According to GGA-PBE, WTi2VO8 (space group Pmmm) (-1% uniaxial strain along [100]) has a length of lattice vector a of 2.895 Å, a lattice constant b of 6.617 Å, a lattice constant c of 6.748 Å, a crystal density of 5.890 g/cm³, a ⟨d$_{NN}$⟩ of 1.965 Å and a shortest O–X distance (X in the first shell) of 1.946 Å. At the GGA-PBE level, Al1 Cu1 Se4 Zn2 (space group I-42m, tetragonal) shows a length of lattice vector a of 5.696 Å, a lattice constant c of 11.32 Å, a crystal density of 4.857 g/cm³ and a ⟨d$_{NN}$⟩ of 2.446 Å.